We ran HSE06@PBE on the (11-20) face of GaAl2As2P in P3m1 (d_slab = 5.9 Å) and found that its computed Eg^dir is 1.203 eV. When the (0 1 0) face of SnGe2N4 in P21/m (d_slab = 4.8 Å) is calculated with PBEsol (remark: doubtful: the gap is so narrow that the bands may be crossed or inverted), the computed Eg^dir is 0.130 eV. In experiments on bulk MgO (magnesia, Fm-3m), the band gap is 7.8 eV. When the (1 1 0) face of rock-salt magnesium oxide (d_slab = 6.0 Å) is calculated with PBEsol+D3(BJ), the computed Eg^dir is 1.952 eV. When the (11-20) surface of CdMgTe2 in P3m1 (11.4 Å film) is calculated with PBEsol, the computed Eg^dir is 1.923 eV.